Simulation summary

## Hg0.5Mn0.5Se (F-43m), random alloy
r2SCAN+rVV10 results
volume per atom: 26.7 Å3/atom

## BaSO4 (Pnma), N on O's site, site 4c at 0.41 0.25 0.89
DFT-HSE06 results
(0/−) defect level above the top of the valence band: 2.95 eV
(0/−) defect level below the bottom of the conduction band: 5.17 eV

## SiSe2 (#14), P_Si center, 4e site at (0.36, 0.2, 0.36), most favorable growth conditions for the defect
r2SCAN+rVV10 with HSE06 band edges results
formation energy (EF = Eg/2): 0.84 eV

## SrZn2O3 (#71), Pr_Sr center
DFT-HSE06 results
remark: 4f levels left out
(+/0) defect level above the top of the valence band: 2.97 eV
(+/0) defect level below the bottom of the conduction band: 0.01 eV

## MgFe2PdO6 (#146), O vacancy diffusion, ion charge: -2, path: the easiest
r2SCAN+U on a learned potential's paths results
diffusion energy barrier: 1.18 eV

## InGa3As4 (P-43m), neutral In vacancy, In-rich
r2SCAN+rVV10 results
energy of formation: 3.42 eV

## monoclinic HfO2 (#14), Ba_Hf–Nb_Hf center
PBE0 results
remark: the host may rearrange around Ba_Hf–Nb_Hf(+1); the host may rearrange around Ba_Hf(0)
binding energy (> 0 is attractive) for (Ba_Hf-Nb_Hf)^{+} formed from Ba_Hf^{0} + Nb_Hf^{+}: 0.39 eV

## CuAu-type InGaP2, Cr_Ga center
DFT-HSE06 results
(+/0) defect level above the top of the valence band: 0.07 eV
(+/0) defect level below the bottom of the conduction band: 1.69 eV
(0/−) defect level above the top of the valence band: 0.72 eV
(0/−) defect level below the bottom of the conduction band: 1.04 eV

## Ga2Si2O7 (#14), V_O center, Wyck. 4e, frac. coords [0.3, 0.51, 0.15]
r2SCAN with HSE06 band edges results
remark: further charges may be stable
(2+/0) defect level above the top of the valence band: 3.27 eV
(2+/0) defect level below the bottom of the conduction band: 2.56 eV

## AuInS (#14), In_Au center
r2SCAN with HSE06 band edges results
(2+/+) defect level above the top of the valence band: 0.93 eV
(2+/+) defect level below the bottom of the conduction band: 0.46 eV
(+/0) defect level above the top of the valence band: 0.99 eV
(+/0) defect level below the bottom of the conduction band: 0.40 eV

## (010) Y2MgVO6 surface (#14), 2 O termination above Y, from the bulk band edges
DFT-HSE06 results
E_vac − E_CBM: 3.46 eV

## Ti3Pd5 (P4/mmm), (100) surface, ending in half a plane of Ti2Pd2 over TiPd3
DFT-r2SCAN results
direction-averaged surface stress (tensile positive): 1.4 N/m

## Bi3In4S10 (P-1), Br on S's site, site 2i at 0.37 0.52 0.9
r2SCAN with HSE06 band edges results
(+/−) defect level above the top of the valence band: 1.36 eV
(+/−) defect level below the bottom of the conduction band: 0.22 eV

## monoclinic ZrO2, In_Zr center, in the growth environment that most promotes this defect
r2SCAN with HSE06 band edges results
remark: further charges may be stable
formation energy (EF = Eg/2): 0.40 eV

## (101) Zn2SnSiAs4 surface (#121), a half-occupied layer of Sn termination above As, from the bulk band edges
DFT-r2SCAN results
E_vac − E_CBM: 4.31 eV

## (01-111) rhombohedral Sb2Te3 surface (#166), Te (out of SbTe) termination above Sb (out of SbTe) and Te, from the bulk band edges
r2SCAN+rVV10 results
E_vac − E_CBM: 4.26 eV